DFT results

Crystal & Symmetry & Case & Theory & Remark & Transition level above the bulk valence band (0/-1, at the core) [eV] & Transition level above the bulk valence band (+1/-1, in the bulk) [eV] \\
\hline
Si & Fd-3m & interstitial B at the Frank partial of interstitial type, Burgers vector 1/3⟨111⟩, line along ⟨110⟩, fault plane (111), core structure: 5/7 ring, with every atom fourfold, one defect per 15.4 Å of line & DFT-r2SCAN & not checked against measurements & 0.26 & 0.64 \\